When Ca substituting for Hf paired with an O vacancy at the 180° domain wall on (010) in polar orthorhombic (Pca2₁) Hf0.5Zr0.5O2 (with the tetragonal pattern reversed and the polar layers in register, which is locally Pbca, cations ordered in planes that alternate along c, charge 0, defect at (0, 0, 0) and (0.25, -0.25, 0.25) of the non-polar parent's cell, 3-fold O site, one defect per 53 Å² of wall, wall moving with oxygen crossing the cation plane) is calculated with r²SCAN on r²SCAN+rVV10 geometries (remark: not checked against measurements), the barrier for the wall to step through the defect (easier direction) is 0.864 eV, the barrier for the wall to step through the defect (harder direction) is 0.978 eV, the highest overall climb for the wall to pass the defect (easier direction) is 0.888 eV, the highest overall climb for the wall to pass the defect (harder direction) is 0.978 eV and the barrier for the same area of wall without the defect is 0.774 eV.
We ran TASK on tetragonal LaOs2Si2 [I4/mmm] (remark: not checked against measurements) and found that its ballistic conductance per area (across the (001) plane) is 0.607 ×10¹⁵ S/m², its ballistic conductance per area (across the (100) plane) is 0.385 ×10¹⁵ S/m², its ballistic conductance per area (across the (110) plane) is 0.388 ×10¹⁵ S/m², its ballistic conductance per area (across the (101) plane) is 0.432 ×10¹⁵ S/m², its ballistic conductance per area (across the (111) plane) is 0.394 ×10¹⁵ S/m² and its ballistic conductance per area (mean over all planes) is 0.468 ×10¹⁵ S/m².
We ran r²SCAN+rVV10 on (0001)-oriented AlN with NH2 (θ = 0.75) and NH3 (θ = 0.25) on separate top Al atoms, after Br-for-NH2 substitution at an areal density of 3.0 × 10¹⁴ cm⁻² (1.00 nm² cell) (remark: a rebuilt layer, which a real surface needn't reach; the polar slab has an unscreened field) and found that its number of broken back bonds in the cell is 3.
When a Si atom (bonded to 3 O at 1.63 to 1.66 Å and 1 Si at 2.39 Å; 1.3 Å from the defect's centre; 2.5 Å into the amorphous SiO2 from the Si/SiO2 interface at the channel's lower face) at an O vacancy (charge 0; 2.2 Å into the amorphous SiO2 from the Si/SiO2 interface at the channel's lower face) in a stack of HfO2/SiO2 on Si(001) is calculated with PBEsol ΔSCF on HSE06 geometries (remark: atoms' shifts narrowly missed their lab check; one small model of the interface; the frozen core made Si's shifts 12% too large in test molecules; includes this model's interface dipole), the core-level Si 2p binding-energy shift (relative to the mean line inside the Si without the defect) is 1.94 eV, the initial-state part of the Si 2p shift (relative to the mean line inside the Si without the defect) is 0.54 eV and the final-state (screening) part of the Si 2p shift (relative to the mean line inside the Si without the defect) is 1.40 eV.
We ran r²SCAN on an In atom (bonded to 5 O; 3.66 Å from the defect) at an O vacancy holding one H (charge +1; as H on metal; the missing O was bonded to 3 Ga and 1 Zn; nearest metals Ga at 2.1 Å, Zn at 2.2 Å, Ga at 2.4 Å, Ga at 2.5 Å and Ga at 3.1 Å) in amorphous InGaZnO4 with a low mass density of 5.53 g cm⁻³ (remark: such values missed their lab check, which had only other elements; a learned potential made the glass; the structure isn't a minimum in HSE06) and found that its quadrupole coupling C_Q of ¹¹⁵In is 329 MHz and its field-gradient asymmetry η is 0.53.
We ran r²SCAN-D4//PBE0-D3(BJ) on the gas-phase reaction TaF → Ta + F (remark: spin-orbit coupling is treated only roughly; the program warned about an electronic state) and found that its bond dissociation enthalpy at 298 K is 563.6 kJ/mol.
When wurtzite Al0.67Sc0.33N with Mg on 8.33% of the cation sites and Si on 8.33% of the cation sites (stress-free, one quasi-random Al24Sc16Si4Mg4N48 cell) is calculated with GGA-PBEsol (remark: not checked against measurements), the lattice constant a is 3.277 Å and the lattice constant c is 4.976 Å.
We ran rev-vdW-DF2 on the band of the Si-O stretch of OH bonded to Si (mixed with the motion of the slab's own bonds; one mode per cell) at the reacting site after the step O-H* + SiPh(OMe)3 → O-SiPh(OMe)2* + MeOH on OH-terminated amorphous SiO2 (4.1 OH nm⁻²) (1.5 nm² cell) (remark: not checked against measurements; one small patch, and a learned potential made the glass; the product may have lower forms) and found that its infrared intensity (per cell, field normal to the surface) is 25 km/mol.